[PBEsol on HSE06 bands with spin–orbit coupling] HfTeH2 in #107: electron mobility along the c axis at 300 K = 460.7 cm²/(V s)
[PBEsol on HSE06 bands with spin–orbit coupling] ScInN2 in P4/nmm: electron mobility along the c axis at 300 K = 0.001 cm²/(V s), hole mobility parallel to c at T = 300 K = 2.885 cm²/(V s)